At the LDA level, intermetallic WCo4Cu (space group F-43m, cubic) shows a N(E) within ~0.2 eV of E_F of 1.011 states/eV per atom.
According to HSE06, LaCmBr3Cl3 (space group P-6, hexagonal) (uniaxial strain ε = -3% along [11-20]) has a calculated energy gap of 5.0 eV.
At the PBEsol level, Pb2FeTaO6 (lead ferrotantalate) (space group P4/mmm, tetragonal) (-2.4% biaxial strain parallel to (110)) (remark: not the ground state; doubtful) shows a reflectance (589 nm) of 21.08 %, an optical constant n at 589 nm of 2.563, an extinction coefficient at 589 nm of 0.544, an optical constant n at 193 nm of 2.088 and an extinction coefficient at 193 nm of 1.919.
According to HSE06+D3, GeCl3 (space group R-3, rhombohedral) has a calculated minimum vertical band gap of 4.884 eV.